[HSE06-D3(BJ)//r2SCAN+rVV10] amorphous SiO2 bearing 1.4 free OH groups per nm², ligand transfer O* + CCl4 → O-CCl3* + Cl*, which hands Cl to a top Si atom (originally bonded to 4 O), 1.45 nm² supercell (remark: not checked against measurements; one patch of a glass that a learned potential made; the saddle may be that of another motion; the site is in a strained three-membered ring; the surface is metastable, as it has a lower form): activation barrier (from the adsorbed state) = 2.48 eV, transition-state energy (relative to the separated reactants) = 1.86 eV, reverse barrier = 3.64 eV, overall barrier (largest rise from any state to a later one) = 2.48 eV
[HSE06-D3(BJ)//r2SCAN+rVV10] Si0.5Ge0.5(100)-(2×1) slab with one H adsorbed on each atom of the surface dimers, reaction Si-H* + BCl3 → Si-Cl* + BHCl2, surface cell area 1.22 nm² (remark: r2SCAN+rVV10 missed its lab check on barriers; one random arrangement of the alloy): activation barrier (from the adsorbed state) = 0.53 eV, transition-state energy (relative to the separated reactants) = 0.14 eV
[HSE06-D3(BJ)//r2SCAN+rVV10 with a ωB97M-V cluster correction] Cl-passivated Si(111), reaction SiH4(g) + Cl* → H* + SiH3Cl(g) (exchange with a surface group; the two bonds swap partners) at a surface Si atom, 1.15 nm² supercell (remark: not checked against measurements): activation barrier (from the adsorbed state) = 2.22 eV, transition-state energy (relative to the separated reactants) = 2.06 eV, reverse barrier (from the adsorbed products) = 2.35 eV, overall barrier (largest rise from any state to a later one, desorption included) = 2.22 eV
[optB88-vdW//r2SCAN+rVV10] amorphous HfO2 with 6.7 OH per nm², reaction Ta(NMe2)5 → Ta(NMe2)4* + NMe2* (with one of the surface's OH pulled off it and onto the Ta, so that the unit has no bond to the surface; Ta(NMe2)5 = pentakis(dimethylamido)tantalum), 1.19 nm² cell (remark: r2SCAN+rVV10 missed its lab check on barriers; a lower, reacted state exists; one patch of a glass that a learned potential made): activation barrier (from the adsorbed state) = 1.05 eV
[rev-vdW-DF2//r2SCAN+rVV10] amorphous Si2N2O with surface coverages of 1.7 nm⁻² for NH2, 3.4 nm⁻² for OH and 3.4 nm⁻² for NH, reaction O-H* + HfCp(NMe2)3 → O-Hf(C5H5)(NMe2)2* + HNMe2 (HfCp(NMe2)3 = (cyclopentadienyl)tris(dimethylamido)hafnium), surface cell area 1.18 nm² (remark: r2SCAN+rVV10 missed its lab check on barriers; its edge-sharing tetrahedra may be unusually reactive; one patch of a glass that a learned potential made; the slab has a lower form): activation barrier (from the adsorbed state) = 0.08 eV, transition-state energy (relative to the separated reactants) = -0.79 eV
[RPBE//r2SCAN+rVV10] β-Si3N4(0001) with surface group densities of 6.0 nm⁻² for NH2 and 6.0 nm⁻² for NH, etch step (*N)2(*NH)Si(CH3) + HF(g) + H2O(g) → (*N)2(*NH)SiF + CH4(g) + H2O(g) (HF replacing CH3, with H2O as the proton's relay), cell area 1.50 nm² (remark: r2SCAN+rVV10 missed its lab check on barriers): activation barrier (from the adsorbed state) = 2.10 eV, transition-state energy (relative to the separated reactants) = 1.48 eV, reverse barrier (from an intermediate) = 3.40 eV
[ωB97M-V//r2SCAN+rVV10] clean GaP(110), reaction Be (adatom) + Ga (top layer) → Be (top layer) + Ga (adatom) (an adatom's exchange into the top layer), 1.25 nm² cell (remark: not checked against measurements): activation barrier (from an intermediate) = 0.56 eV, reverse barrier (from an intermediate) = 1.72 eV
[optB88-vdW//r2SCAN+rVV10] OH-terminated amorphous Al2O3 (7.2 OH nm⁻²), reaction C4H4N* + H* → pyrrole at a full inhibitor layer of pyrrole (bound by pyrrole + OH* → C4H4N* + H2O; 2.7 per nm²), surface cell area 1.11 nm² (remark: r2SCAN+rVV10 missed its lab check on layers' densities and losses; one patch of a glass that a learned potential made; the slab has a lower form): activation barrier = 0.58 eV, reaction energy (to the adsorbed products) = -0.23 eV, reaction energy (to the separated products) = 0.48 eV, desorption energy of the gaseous product = 0.70 eV
[rev-vdW-DF2//r2SCAN+rVV10] clean (100) surface of TiN, reaction [C8H10N]* + Ru(EtCp)2 → EtCp* + [C8H10N]Ru(EtCp)* (Ru(EtCp)2 = bis(ethylcyclopentadienyl)ruthenium) at a full inhibitor layer of N,N-dimethylaniline (bound by PhNMe2 → C8H10N* + ½ H2; 2.2 per nm²), surface cell area 1.78 nm² (remark: not checked against measurements; from a constrained structure, not a true saddle; its electronic state is in doubt): activation barrier (from the adsorbed state) = 7.02 eV